Calculated properties

1. a-InGaZnO (In:Ga:Zn = 5:1:3), Zn atom (bonded to 5 O; 3.97 Å from the defect) at an O vacancy holding one H (charge +1; as H on metal; the missing O was bonded to 1 Ga and 2 Zn; nearest metals Ga at 1.9 Å, Zn at 2.0 Å, Zn at 2.3 Å, In at 3.0 Å and Ga at 3.4 Å): LAK on r²SCAN geometries (remark: such values missed their lab check; a learned potential made the glass) quadrupole coupling C_Q of ⁶⁷Zn 19.5 MHz